Simulation summary

NdCu2Si2 [I4/mmm, #139]
functional: DFT (r2SCAN)
ΔHf: -0.63 eV/atom

Li4CoFeO6 [P1, #1]
functional: r2SCAN+U
me* (13° from [10−1]): 1.4 m0
me* (13° from [110]): 2.1 m0
me* (17° from [1−11]): 47 m0

Rb2Pd3HfS6 [Fmmm]
functional: DFT (r2SCAN)
distance to the convex hull: 0.0 meV atom⁻¹
atomisation energy per atom: 4.32 eV/atom
theoretical density: 4.85 g/cm³
heat of formation with spin-orbit effects included: -1.165 eV/atom

K3Ga2As2 [Immm, #71]
functional: r2SCAN+rVV10
orbital-resolved DOS at EF for Ga 4s (eV⁻¹ per Ga atom): 0.001
orbital-resolved DOS at EF for Ga 4p (eV⁻¹ per Ga atom): 0.48
orbital-resolved DOS at EF for As 4s (eV⁻¹ per As atom): 0.002
orbital-resolved DOS at EF for As 4p (eV⁻¹ per As atom): 0.31

C22H42N4NiO6 [P-1, #2]
functional: r2SCAN+rVV10
nearest-neighbour H–O distance: 1.01 Å
nearest-neighbour N–H distance: 1.02 Å
nearest-neighbour H–C distance: 1.09 Å
nearest-neighbour C–O distance: 1.26 Å
nearest-neighbour N–Ni distance: 2.07 Å

AgGa2S4 [P-42m, #111]
functional: DFT (r2SCAN)
magnetisation μ0M: 0.029 T
spin polarization at the Fermi level: 1 %

Na4Sc3AsS8 [R-3m]
functional: DFT (r2SCAN)
distance to the convex hull: 29 meV atom⁻¹
atomisation energy per atom: 4.34 eV/atom
theoretical density: 2.88 g/cm³

Fr2PbF6 [P-3m1, #164]
functional: hybrid DFT (HSE06)
calculated band gap: 5.60 eV

Y6SbSe5 [C2/m, #12]
functional: r2SCAN+rVV10
mean Bader charge on yttrium atoms: 1.69 e
mean Bader charge on antimony atoms: -1.87 e
mean Bader charge on selenium atoms: -1.66 e

Hf3Si [Pm-3m, #221]
functional: DFT (r2SCAN)
wavelength of the dip in R(λ): 650 nm
reflectance at the dip: 60 %

CrSbF4 [Pmn21, #31]
functional: r2SCAN+U shifted to the HSE06 gap
n(0): 2.08
optical dielectric constant: 4.32
RI at 589 nm: 3.05
birefringence Δn at long wavelengths: 0.530
Δn at 589 nm: 1.580
direct-transition absorption onset at α = 1 × 10⁴ cm⁻¹: 2.17 eV

La2Co4Ge3P [P4mm]
functional: DFT (r2SCAN)
Vzz(P): 4.92 ×10²¹ V/m²
EFG asymmetry (P): 0.00

LiCa2AuN2 [P42/mnm, #136]
functional: DFT (r2SCAN)
n-type DOS effective mass: 2.0 m0
effective density of states in the conduction band at 300 K: 7.3e+19 cm⁻³
gap to the next-higher conduction band: 0.00 eV
hole eff. mass: 2.1 m0
valence band DOS mass: 4.4 m0
NV (300 K): 2.3e+20 cm⁻³

CdTh(AsO4)2 [I-4m2]
functional: r2SCAN shifted to the HSE06 gap
direct-transition absorption onset at α = 1 × 10⁴ cm⁻¹: 5.56 eV
calculated offset of the absorption onset above the band gap: 0.47 eV
direct-transition absorption onset at α = 10 × 10⁴ cm⁻¹: 6.17 eV
direct absorption coefficient at 589 nm: 0.00 per μm
ideal solar cell efficiency for a 0.5 μm thick absorber with direct absorption only: 0.0 %

Ba7Pd2In2 [Cmmm, #65]
functional: DFT (r2SCAN)
plasma frequency ωp: 2.10 eV
Fermi-surface rms average of vF: 2.82 ×10⁵ m/s
ρ0λ product: 33.4 ×10⁻¹⁶ Ω m²
min. plasma freq.: 1.79 eV
maximum plasma frequency: 2.40 eV
product of bulk resistivity and mean free path (ρ0λ) along the optimal axis: 27.2 ×10⁻¹⁶ Ω m²

Th2PtP2 [P63/mmc]
functional: DFT (r2SCAN)
Vzz(Th): -1.47 ×10²¹ V/m²
EFG asymmetry (Th): 0.00
abs(CQ) for Th: 110 MHz
highest NQR transition frequency for Th: 33.1 MHz

Sr2MgBiSb [Cmc21, #36]
functional: r2SCAN shifted to the HSE06 gap+SOC
n(0): 3.13
optical dielectric constant: 9.80
RI at 589 nm: 4.08
birefringence Δn at long wavelengths: 0.072
Δn at 589 nm: 0.154
direct-transition absorption onset at α = 1 × 10⁴ cm⁻¹: 1.15 eV

CaAcPuO6 [P-31c, #163]
functional: hybrid DFT (HSE06)
calculated smallest direct band-gap energy Eg,dir: 3.23 eV

SrAu5Ga [I-4m2]
functional: DFT (r2SCAN)
reflectance at 450 nm: 55 %
reflectance at 550 nm: 69 %
reflectance at 633 nm: 65 %
reflectance at 650 nm: 64 %

Ge2SbSe3 [P21/m]
functional: r2SCAN+rVV10
single-crystal elastic constant C11: 31.3 GPa
single-crystal elastic constant C12: 15.2 GPa
single-crystal elastic constant C13: 16.5 GPa
single-crystal elastic constant C22: 98.1 GPa
single-crystal elastic constant C23: 18.8 GPa
single-crystal elastic constant C33: 27.6 GPa

cubic double perovskite Ba2YIrO6
functional: hybrid DFT (HSE06)
n-type DOS effective mass: 1.4 m0
effective density of states in the conduction band at 300 K: 4.1e+19 cm⁻³
hole eff. mass: 2.9 m0
valence band DOS mass: 8.2 m0
NV (300 K): 5.9e+20 cm⁻³

ScHfCS [P-3m1]
functional: DFT (r2SCAN)
interband ε2 at 0.5 eV: 47
interband ε2 at 0.75 eV: 20
interband ε2 at 1 eV: 5.0
interband ε2 at 1.25 eV: 4.9
interband ε2 at 1.5 eV: 7.8
interband ε2 at 2 eV: 7.5

HfZn3Ga3 [R-3m, #166]
functional: DFT (r2SCAN)
G: 51.5 GPa
elastic modulus (E): 129 GPa
ν: 0.26
theoretical density: 7.82 g/cm³
bulk modulus B: 87.4 GPa
universal elastic anisotropy index: 0.64

La4Rh3Cu [Pmm2, #25]
functional: DFT (r2SCAN)
interband ε2 at 3 eV: 15
interband ε2 at 5 eV: 8.0